Within r2SCAN, 6.7 O atoms per nm² between two CsCl-type RuSi(110) crystals (listed from the bottom up, close-packed rows parallel) (remark: an idealized interface; a lower structure may exist) is found to have a net Bader charge per area of the O of -10.4 e/nm². Within HSE06-D3(BJ)//r²SCAN+rVV10, the reaction GaCl3(g) → GaCl2* + Cl* (dissociative adsorption) at the two atoms of one dimer (bare Si and bare Si) on otherwise Cl-saturated Si(001)(2×1) (2.36 nm² cell) (remark: not checked against measurements) is found to have an adsorption energy before reaction (negative if bound) of -1.22 eV and a reaction energy (from the separated reactants to the product) of -2.57 eV. gaseous RuCl2⁺ (quartet, cation of: ruthenium dichloride) was studied in r²SCAN-D4//ωB97X-D3(BJ), where its electronic energy of the sextet relative to the quartet equals 0.01 eV. The coherent twin boundary on (112) in W (Im-3m) (under 2% compressive biaxial strain in the plane) was studied in r2SCAN (remark: not checked against measurements), where its fault energy equals 750 mJ/m². gaseous Mo(NtBu)2Me2 (name: bis(tert-butylimido)dimethylmolybdenum) was studied in ωB97M-V//ωB97X-D3(BJ), where its Mo 4d share of the extra electron's orbital in the relaxed anion equals 69 %, its N 2p share of the extra electron's orbital in the relaxed anion equals 14 %, its H 1s share of the extra electron's orbital in the relaxed anion equals 5 %, its C 2p share of the extra electron's orbital in the relaxed anion equals 5 % and its root-mean-square radius of the extra electron's orbital in the relaxed anion equals 1.6 Å. Within optB88-vdW//rev-vdW-DF2, CoAl(110) (Al/Co-terminated) with an acac adlayer (0.91 nm² cell, acac: acetylacetonate) (remark: not checked against measurements) is found to have a mean formation energy per adsorbate (1.1 per nm², against CH4(g), H2O(g) and H2(g)) of 3.41 eV. Within transition-state theory on rev-vdW-DF2//r²SCAN+rVV10, trimethylamine adsorbed on methylated amorphous SiO2 (a model of SiOCH), with 2.8 Si-CH3 and 1.4 OH per nm² (1.45 nm² cell) (remark: not checked against measurements; one patch of a glass that a learned potential made; the slab may have a lower form) is found to have a Arrhenius activation energy of molecular desorption (250 °C) of 0.68 eV, a log10 of the rate constant of molecular desorption in s⁻¹ (150 °C) of 8.1, a log10 of the rate constant of molecular desorption in s⁻¹ (250 °C) of 9.6, a log10 of the rate constant of molecular desorption in s⁻¹ (350 °C) of 10.7 and a log10 of the rate constant of molecular desorption in s⁻¹ (450 °C) of 11.4. RuCp2 adsorbed on amorphous Si3N4 with 4.3 NH2 and 4.3 NH per nm² (coverage 0.86 per nm², intact) was studied in RPBE-D3//r²SCAN+rVV10 (remark: not checked against measurements; one small patch, and a learned potential made the glass; the surface is metastable, as it has a lower form), where its adsorption energy (negative if bound) equals -0.80 eV.